Simulation summary

[HISS] Pd3NiCu2 (P4/mmm), (110) surface, 4.1 Å film: magnetic moment = 0.32 μB/atom
[HSE] Li2Ba2ZrS5 (C2/m), (010) surface, 6.0 Å film: surface energy = 0.73 J/m2
[rev-vdW-DF2] rhombohedral Al₆Ge₅ (R3̄c, #167), chlorine at the aluminum position, 1 in 24 (remark: doubtful: it includes the strain energy of another functional's geometry): substitution energy = -0.03 eV
[HSE] CoGe2 (I4/mcm), (101) surface, 9.4 Å film: calculated band gap = 0.00 eV [expt.: bulk CoGe2 (phase not stated): band gap 0 eV (metallic, no gap)]
[GGA-PBEsol] La4GeP2 (Cmcm) (remark: without LO-TO splitting): highest zone-center phonon = 277 cm-1
[PET-OMat-S (machine-learned potential)] MgCd4Se5 (I-4): volume = 29.3 Å³/atom
[r²SCAN+D3(BJ)-ATM] MgTa2O6 (magnesium tantalate) (P42/mnm), Ta-site Sc (Sc(Ta)), 1 in 8: substitution energy = 3.99 eV
[HISS+SOC] Ga5PAs3Sb (Cm): calculated smallest direct gap = 1.395 eV, hole mass (harmonic mean over directions) = 0.154 m_e